Computed values

Compound; Space group; System; Method; Remark; Surface energy σ [J/m2]
MgCdSeTe; R3m; (11-20) surface, 4.4 Å film; PBEsol; -; 0.30
Ni3TiZn2(10-10) slab; P-3m1; 7.1 Å thick film; PBEsol; -; 2.15
SnTi5(100) slab; Cmmm; 4.0 Å thick film; PBEsol; -; 1.77
Al2LaPdPt(100) slab; P4/nmm; 6.5 Å thick film; r2SCAN+SOC; -; 1.33
Ag4Cl5Na(100) slab; I4/mmm; 3.9 Å thick film; PET-MAD-S 1.6+D3(BJ) (machine-learned potential); -; 0.45
Fe2Ni2PdPt(101) slab; P4/mmm; 10.2 Å thick film; PBEsol; -; 2.29
Mg5Rh6Te(010) slab; Cmmm; 6.6 Å thick film; r2SCAN; -; 1.75
Sc5Ru4Rh; P4/mmm; (110) surface, 9.0 Å film; optB88-vdW; doubtful: it includes the strain energy of another functional's geometry; 2.06